DFT results

Within DFT-HSE06, Ba7SrCu7CoO24 [R3m] is found to have a computed band gap of 0.00 eV. Ba4SrF10 [I4/m] was studied in DFT-HSE06, where its computed band gap equals 8.75 eV. C14H17NO2S3 [P-1] was studied in r²SCAN+rVV10, where its computed band gap equals 2.89 eV. BSe [P-3m1] was studied in DFT-HSE06, where its computed band gap equals 2.74 eV.